Calculated properties

With r2SCAN+rVV10 on rescaled r2SCAN geometries, we obtain for the hydrogen interstitial in TiSi2 (Fddd) (P_H2 = 1 bar, solid solution only, compounds not considered) (remark: not checked against measurements) a log10 of the solubility in H atoms per host atom (100 °C) of -10.4, a log10 of the solubility in H atoms per host atom (400 °C) of -7.2 and a log10 of the solubility in H atoms per host atom (800 °C) of -5.7.
Calculations on the hydrogen interstitial in ZrN (Fm-3m) (P_H2 = 1 bar, solid solution only, compounds not considered) with r2SCAN+rVV10 on rescaled r2SCAN geometries (remark: not checked against measurements) yield a log10 of the solubility in H atoms per host atom (100 °C) of -22.6, a log10 of the solubility in H atoms per host atom (400 °C) of -14.2 and a log10 of the solubility in H atoms per host atom (800 °C) of -10.3.